Calculated properties

crystal; space group; case; functional; remark; result
(100)-oriented silicon (2×1 surface, 1 NH2 + 1 H on each dimer, all NH2 on one side of the dimer row); -; etch step (*Si)2(*SiH)Si(NH2) + HF(g) + H2O(g) → (*Si)2SiF(NH2) + *SiH2 + H2O(g) (HF breaking the Si-Si dimer bond, with H2O as the proton's relay), 1.18 nm² cell; HSE06-D3(BJ)//r2SCAN+rVV10; its k-points omit Γ, so the gap may be too wide; vacuum-referenced energy of the slab's lowest unoccupied state after reaction and desorption of any volatile product -2.78 eV
Pca2_1 HfO2 (110) slab in vacuum (8 cation layers); -; polar axis c, 1×2 cell, bare; r2SCAN+rVV10; not checked against measurements; "diagonal component of the surface stress tensor along the 5.04 Å cell edge (tension positive) -2.68 N/m; diagonal component of the surface stress tensor perpendicular to the 5.04 Å lattice vector (tension taken as positive) 0.82 N/m; shear surface stress abs(f12) (axis 1 along the 5.04 Å lattice vector) 0.00 N/m"
gas-phase ion-pair formation e⁻ + MoMe(CO)2 → MoMe(CO)⁻ + CO⁺ + e⁻; -; -; CCSD(T)//ωB97X-D3(BJ); "not checked against measurements; some of this molecule's thresholds have a large triples correction; a ground state's spin is unsure"; thermochemical threshold Eth(0 K) 14.68 eV
indium-doped Hf0.5Zr0.5O2 in the polar Pca2_1 phase, In on 18.8% of cation sites with compensating V_O on 4.69% of O sites; -; stress-free, one quasi-random Hf13Zr13In6O61 cell, single domain, axis 1 the long one and 3 along the polarization as counted from fluorite; DFT-PBEsol; "not checked against measurements; the polar phase is strongly distorted; a more distorted form of the stress-free polar phase is lower"; "e33 -0.49 C m⁻²; e31 -0.29 C m⁻²; e32 -0.82 C m⁻²; e15 -0.02 C m⁻²; e24 0.66 C m⁻²"
the gas-phase ion-pair formation e⁻ + GeMe3(OAc) → GeMe2(OAc)⁺ + CH3⁻ + e⁻; -; -; r2SCAN-D4//ωB97X-D3(BJ); not checked against measurements; thermochemical threshold Eth(0 K) 9.05 eV
BPSG with an atomic ratio B:P:Si = 3:2:14 (modeled as Si28B6P4O75); -; one CO2 molecule, at one cell's bottleneck, in a ring of 5 Si, 3 B, 1 P and 9 O atoms, centred 1.69 Å from the nearest atom of the undisturbed glass, closest contact C to O 2.37 Å; r2SCAN+rVV10; the glass is a bond-switching model; "hop distance over the barrier 4.3 Å; maximum displacement of any glass atom between the initial and final states of the hop 1.2 Å; activation energy for that single hop out of the shallower well (coarser computational settings) 0.16 eV; migration energy Em for that individual jump from its deeper side, computed with coarser settings 1.72 eV"
amorphous InGaZnO4 of low density (4.75 g/cm³); -; "O atom (bonded to 1 In, 1 Ga and 1 Zn; 3.19 Å from the defect) at interstitial H (charge -1; as a hydroxyl; nearest metals Ga at 2.4 Å, In at 2.5 Å, Zn at 2.7 Å, In at 2.9 Å and In at 3.0 Å)"; DFT-r2SCAN; "such values missed their lab check; a learned potential made the glass; metals trap two of the electrons, and in HSE06 such forms are almost never as stable as charge +1"; "¹⁷O quadrupolar coupling constant C_Q 4.51 MHz; EFG asymmetry parameter η 0.75"
the aqueous oxidation of the Si-Si bond of Si(OH)F-Si on an edge of a ten-atom cage cut from silicon and capped with H, as on a (100) face (a cluster model of silicon) by HO2⁻; -; 3 further explicit waters, etchant at 1 mol/L, multistep oxidation; ωB97M-V/SMD//B3LYP-D4; "this method missed its lab check; the change with temperature is unreliable; rough, as its top isn't a saddle"; "Gibbs energy of activation at 80 °C taken as the largest increase from the reactants or any preceding minimum 38.0 kJ mol⁻¹; per-bond log10 TST rate (rate in s⁻¹) for 1 M etchant at T = 80 °C 7.2"
α-quartz SiO2; P3221; interstitial Au, charge 0, spin 1/2, about C1 symmetry; r2SCAN on HSE06 geometries; this charge is never the stable one; "sum of Au atomic spin populations 0.41 electrons; sum of O atomic spin populations 0.50 electrons; sum of Si atomic spin populations 0.09 electrons"
La_Mo point defect in suspended monolayer 2H-MoS2; -; -; r2SCAN+rVV10; such values missed their lab check; "(1+/0) thermodynamic transition level above the valence band edge -0.08 eV; (1+/0) thermodynamic transition level below the conduction band edge 1.85 eV; CTL (+1/0) w.r.t. vacuum -6.24 eV; (0/1-) thermodynamic transition level above the valence band edge 0.84 eV; (0/1-) thermodynamic transition level below the conduction band edge 0.93 eV; CTL (0/-1) w.r.t. vacuum -5.32 eV"
platinum pentafluoride; P2_1/c; -; r2SCAN+rVV10//rev-vdW-DF2; "not checked against measurements; open d shells are described poorly without a U"; ΔHf(298 K) from Pt(s) and F2(g, 1 bar), harmonic approximation -1.314 eV per atom
HZO; Pc; arsenic interstitial, an ordered alloy, in the lowest form on its migration path; DFT-r2SCAN; "a rival form or path lies close; not checked against measurements"; "algebraically smallest eigenvalue of Pij, the elastic dipole tensor, in the -1 charge state with EF at the valence-band edge (positive if the crystal expands) 21.5 eV; intermediate principal value of the force dipole tensor (elastic dipole, positive for dilation of the crystal) in the -1 charge state, EF at the valence band top 34.2 eV; P1 in the -1 charge state for EF = Ev (elastic dipole principal values ordered P1 ≥ P2 ≥ P3, positive for dilatation of the crystal) 38.1 eV"
an isolated pair of neutral Be and Hg atoms; -; lowest electronic state found, relative to the separate atoms; scalar-relativistic PBE0; not checked against measurements; "interatomic potential at 0.45 Å 722.2 eV; interatomic potential at 0.5 Å 533.8 eV; interatomic potential at 0.6 Å 310.2 eV; interatomic potential at 0.7 Å 190.1 eV; interatomic potential at 0.8 Å 118.0 eV; interatomic potential at 0.9 Å 74.07 eV"
p(2×2) asymmetric-dimer structure of clean Si0.5Ge0.5(100); -; reaction Si2H6 → SiH3* + SiH3*, 1.22 nm² cell; rev-vdW-DF2//r2SCAN+rVV10; "not checked against measurements; one random arrangement of the alloy"; reaction energy to the adsorbed products, relative to the separated reactants -1.85 eV
gallium nitride; -; platinum-on-gallium substitution, charge 0, spin 3/2, about C3v symmetry, nucleus: Pt with 4 N at 2.09 to 2.10 Å, part of the defect and with the most spin; DFT-HSE06; "transition-metal guests' couplings missed their lab check; much of the isotropic part may be the PAW potential's error; the orbital term is left out, and may be large"; ¹⁹⁵Pt isotropic hyperfine constant -1006 MHz
Al2O3 on As-terminated In0.5Ga0.5As(001); -; "O atom (bonded to 3 Al at 1.77 to 1.90 Å; 1.6 Å into the amorphous Al2O3 from the interface) in a stack"; r2SCAN ΔSCF on HSE06 geometries; "atoms' shifts narrowly missed their lab check; one small model of the interface; the alloy is an ordered stand-in"; O 1s CLS vs. mean BE inside a-Al2O3 -0.55 eV
HfF4(100) slab with one more HfF4 unit; -; reaction Hf* + 4 F* + 3 Sn(acac)2(g) → HfF(acac)3(g) + 3 SnF(acac)(g) at the added Hf atom (originally bonded to 6 F), 1.52 nm² cell; rev-vdW-DF2//r2SCAN+rVV10; r2SCAN+rVV10 missed its lab check on which materials etch; overall reaction energy per removed atom 0.61 eV
MgO bulk phase; Fm-3m; etch reaction MgO(s) + 2 CH3COOH(g) → Mg(CH3COO)2(g) + H2O(g); rev-vdW-DF2//r2SCAN+rVV10; only r2SCAN+rVV10 has a lab check's verdict; overall reaction energy per removed atom 0.81 eV
slab model of the tetragonal ZrO2 (110) surface (P42/nmc, free-standing, 6 cation layers); -; indexed on a 3.6 × 3.6 × 5.2 Å cell, with 1 NH3 taken up on each face per 26 Å² cell; r2SCAN on r2SCAN+rVV10 geometries; "not checked against measurements; it may have no barrier to the lower form; only metastable"; "specific surface energy (mean of both faces, relative to the crystal and free NH3 at 0 K) 1.3 J/m²; formation energy relative to monoclinic P21/c bulk and gas-phase NH3 at 0 K 428.2 meV per cation; [E(slab + n NH3) − E(bare slab) − n E(NH3)]/n -1.004 eV"
A15 Nb3Si; -; r2SCAN structure; DFT-HSE06; the lattice has imaginary phonons at 295 K in one or more functionals; "ballistic conductance per unit area across the (001) plane 0.718 ×10¹⁵ S/m²; ballistic conductance per unit area across the (110) plane 0.777 ×10¹⁵ S/m²; ballistic conductance per unit area across the (111) plane 0.793 ×10¹⁵ S/m²"
gaseous NbFCl2; -; name: dichlorofluoroniobium; ωB97X-D3(BJ); -; "harmonic vibrational frequency of mode 1 of 6 (ascending order) 92 1/cm; harmonic vibrational frequency of mode 2 of 6 (ascending order) 101 1/cm; harmonic vibrational frequency of mode 3 of 6 (ascending order) 102 1/cm; harmonic vibrational frequency of mode 4 of 6 (ascending order) 405 1/cm; harmonic vibrational frequency of mode 5 of 6 (ascending order) 411 1/cm; harmonic vibrational frequency of mode 6 of 6 (ascending order) 704 1/cm"
isolated neutral Au–Hg atom pair; -; lowest electronic state found, spin-unrestricted; scalar-relativistic CCSD(T); unlike r2SCAN's; excess of α over β electrons at an interatomic distance of 0.45 Å 3
gas-phase reaction Ru(acac)2(CO) + SiH3OH → RuH(OSiH3)(acac)2(CO); -; "second reactant: a molecular model of a lone silanol, in its smallest model; surface modeled: silica; acac: acetylacetonate"; ωB97M-V//ωB97X-D3(BJ); "not checked against measurements; the product's new H bridges the metal and a ligand's carbon; a species has a lower, rearranged form"; "heat of reaction ΔH at 298 K 93.2 kJ mol⁻¹; reaction free energy ΔG at 100 °C and 1 bar 159.4 kJ mol⁻¹; reaction free energy ΔG at 200 °C and 1 bar 177.8 kJ mol⁻¹; reaction free energy ΔG at 300 °C and 1 bar 196.1 kJ mol⁻¹; reaction free energy ΔG at 400 °C and 1 bar 214.4 kJ mol⁻¹"
the reaction cyclo[C(C(CH2)2)CH(O)CHC(CH)CHCH]* + O* → cyclo[C(C(CH2)2)CH(O)CHC(C)CHCH]* + OH* on Ru(0001); -; -; rev-vdW-DF2; not checked against measurements; energy of reaction with all species adsorbed separately 0.47 eV
(001) SrTiO3/CaZrO3 perovskite SL; -; 1 and 1 cation planes in turn, stress-free, space group Pc, pseudocubic axes a ≤ b; r2SCAN+rVV10; not checked against measurements; "a-axis length 3.971 Å; cell parameter along the b axis 3.971 Å; unit-cell dimension c 3.953 Å; cell volume per formula unit 62.34 Å³; avg. ∠M–X–M (X = anion linking MX₆ octahedra) 154.9 °; max. cell-angle deviation from 90° 0.6 °"
surface reaction Rh(CH2CHCH2)2(ads) + O(ads) → Rh(CH2CHCH2)(CH2CHCH)(ads) + OH(ads) on Rh(111); -; -; harmonic transition-state theory on optB88-vdW//rev-vdW-DF2; the same calculation in rev-vdW-DF2 missed its lab check on barriers; "log₁₀(k1/s⁻¹), forward step, per site with θ = 1 for each adsorbed reactant, T = 200 °C -1.8; log₁₀(k1/s⁻¹), forward step, per site with θ = 1 for each adsorbed reactant, T = 300 °C 0.8; log₁₀(k1/s⁻¹), forward step, per site with θ = 1 for each adsorbed reactant, T = 400 °C 2.6; log10 of the reverse rate coefficient in s⁻¹ per surface site at 300 °C, for unit coverages of the reacting species -0.6"
polar Pca2₁ phase of ZrO2 with 12.5 cat.% Gd and 12.5 cat.% Ta; -; stress-free, one quasi-random Zr24Gd4Ta4O64 cell, uniform polarization reversal with the polar and spacer layers swapping roles; r2SCAN+rVV10; "this method missed its lab check; real films switch at far lower fields"; "intrinsic Ec from the steepest slope of the path (forward) 6.4 MV/cm; backward-switching intrinsic Ec, from the steepest gradient of the energy–polarization path 9.3 MV/cm"
a-WO3 surface (4.1 OH nm⁻²) representing the native oxide of tungsten; -; reaction Hf(OiPr)4 → Hf(OiPr)3* + OiPr* (Hf(OiPr)4 = tetraisopropoxohafnium), 1.46 nm² cell; r2SCAN+rVV10; "this method missed its lab check on barriers; one patch of a glass that a learned potential made"; "activation barrier relative to the adsorbed state 0.95 eV; ETS relative to the separated reactants -1.50 eV"
gas-phase reaction Ga(nPr)3 → GaH(nPr)2 + propene; -; -; transition-state theory on PBE0-D3(BJ); not checked against measurements; "base-10 logarithm of the high-pressure limiting rate constant (in s⁻¹) at 200 °C -1.3; base-10 logarithm of the high-pressure limiting rate constant (in s⁻¹) at 300 °C 1.4; base-10 logarithm of the high-pressure limiting rate constant (in s⁻¹) at 400 °C 3.2"
the gas-phase dissociative ionization e⁻ + ZrBr4 → ZrBr3⁺ + Br + 2 e⁻; -; -; ωB97M-V//ωB97X-D3(BJ); not checked against measurements; thermochemical threshold Eth(0 K) 11.81 eV
the asymmetric 28° grain boundary (-5 5 -6)/(-1 1 -4) in θ-CuAl2; -; -; DFT-r2SCAN; "not checked against measurements; sensitive to the k-points"; grain boundary formation energy 0.34 J/m²
Mg/Mo co-substituted wurtzite AlN with cation-site fractions of 12.5% Mg and 4.17% Mo; -; stress-free, one quasi-random Al40Mg6Mo2N48 cell, lowest unconstrained path found for polarization reversal in 48 formula units; HSE06 on r2SCAN+rVV10 geometries; -; calculated band gap (at the transition state) 1.8 eV